{"formula": "cubic HoNi₄Sn", "sg": "F4̄3m", "xc": "r²SCAN", "crystallographic density Dx [g/cm3]": 10.19, "DOS at EF [per eV per atom]": 0.754}
{"formula": "trigonal Ta₂CSe", "sg": "P3̄m1", "xc": "r²SCAN", "crystallographic density Dx [g/cm3]": 11.56, "decomposition energy (negative if stable) [meV/atom]": 27, "E_coh [eV/atom]": 7.31, "DOS at EF [per eV per atom]": 0.19}
{"formula": "orthorhombic CsVO₂(SO₄)", "sg": "Pbcm", "xc": "an optimally tuned hybrid (PBE-based, with a spin-orbit correction)", "theoretical band gap indirectness (E_dir − Eg) from the optimally tuned hybrid [eV]": 0.00}
{"formula": "cubic PbSi₃C₄", "sg": "P4̄3m", "case": "(3 1 1) slab", "xc": "r²SCAN", "remark": "may be polar", "E_surf [J/m2]": 1.86}
{"formula": "monoclinic Ta₆S", "sg": "C2/c", "case": "(1 1 0) slab", "xc": "r²SCAN", "E_surf [J/m2]": 2.22}
{"formula": "KInP2", "sg": "P212121", "xc": "HSE06", "formation energy [eV/atom]": -0.42}
{"formula": "orthorhombic Y₂Bi₄O₈Te", "sg": "Cmmm", "xc": "r2SCAN+rVV10", "bulk modulus B0 [GPa]": 56}
{"formula": "orthorhombic TiGeSe₃", "sg": "Fddd", "case": "(1 3 1) slab", "xc": "r2SCAN+rVV10", "E_surf [J/m2]": 0.35}
{"formula": "hexagonal GaO (gallium monoxide)", "sg": "P6₃/mmc", "case": "(0001) slab", "xc": "r2SCAN+rVV10", "VBM depth below vacuum (semi-local functional) [eV]": 7.02, "semilocal electron affinity χ = E_vac − EC [eV]": 5.73}
{"formula": "marcasite LiO2", "sg": "Pnnm", "xc": "r2SCAN+rVV10", "G-modulus [GPa]": 41, "Young's modulus of elasticity [GPa]": 100}
{"formula": "TbIrSi", "sg": "Pnma", "xc": "PBEsol", "formation energy [eV/atom]": -1.08}
{"formula": "rhombohedral NaTi₃VO₃", "sg": "R3m", "xc": "r2SCAN+rVV10", "magnetic moment [μB per atom]": 0.00}
{"formula": "Na3CuCdMo3O12", "sg": "Ia-3", "xc": "HSE06", "theoretical band gap Eg [eV]": 2.37}
{"formula": "trigonal Ca₅Ga₁₂(OH)₈S₁₂Cl₂", "sg": "P3̄m1", "xc": "HSE06+D3", "theoretical band gap Eg [eV]": 1.24}
{"formula": "Si15C12N4", "sg": "I-43m", "xc": "r²SCAN", "G-modulus [GPa]": 180, "Young's modulus of elasticity [GPa]": 423}
{"formula": "tetragonal B₂AsP", "sg": "I4̄2d", "case": "(1 0 0) slab", "xc": "r2SCAN+rVV10", "E_surf [J/m2]": 2.03}